Formula	Symmetry	System	Method	Remark	γ_surf [J/m2]
AgRhSm₂	Fm3̄m	(211) slab	DFT (r2SCAN)	-	1.1
NaRhS₂	R3̄m	(101̄4) slab	DFT (r2SCAN)	-	0.6
IrZn₂	I4/mmm	(001) slab	DFT (r2SCAN)	-	0.9
C₁₈Fe₁₂Y₁₁	I4̄3m	(100) slab	DFT (r2SCAN)	-	1.6
CsTi3Bi5	P6/mmm	(0001) surface	r2SCAN+rVV10	-	0.3
KSiTe₄TlZn	I222	(130) slab	DFT (r2SCAN)	-	0.3
Ga₃InN₄	Pmn2₁	(100) slab	DFT (r2SCAN)	-	1.8
GeNb₄Ni	I422	(310) slab, spin-unpolarized	DFT (r2SCAN)	-	2.6
BCY₂	C2/m	(401̄) slab	r2SCAN+rVV10	-	1.5
B₄Os₃RhSr	P2	(001) slab	DFT (r2SCAN)	-	2.0
Al₄Ge₃Os₈Si₆	C2/c	(100) slab	DFT (r2SCAN)	may be polar	2.3
Al₂O₆Te	P3̄1m	(101̄2) slab	DFT (r2SCAN)	may be polar	1.9